Computed values

compound; case; theory; remark; result
bond cleavage in HCOOH* to yield CHOH* and O* on Rh(211) with an acetylacetonate adlayer of 1.7 ligands nm⁻²; 1.78 nm² cell, acac: acetylacetonate; RPBE//rev-vdW-DF2; -; "barrier height from the adsorbed reactant to the transition state 1.08 eV; ETS − E(separately adsorbed products) 1.23 eV"
bixbyite Y2O3; Si(Y) defect, at the Y site with 6 O neighbors (average distance 2.28 Å), spin moment 1 μB in the 0 charge state and 0 μB in the -1 charge state, with the 0 charge state in a metastable structure; r²SCAN; "it has rearranged away from the named sites; one charge is never the lowest (negative U); this method missed its lab check"; "(1−/0) level relative to the valence band maximum 3.06 eV; (1−/0) level's depth below the conduction band minimum 1.61 eV"